First-principles data

complexation reaction [CrF₃(H₂O)₃] + F⁻ ⇌ [CrF₄(H₂O)₂]⁻ + H₂O in aqueous solution by PBE0-D3(BJ)/SMD//B3LYP-D4 with no outer waters (remark: the same calculation in ωB97M-V/SMD missed its lab check; the method's mean absolute error on like measurements is 8.8 log units; a structure keeps a stray imaginary mode) → common logarithm of the equilibrium binding constant at 25 °C 15.2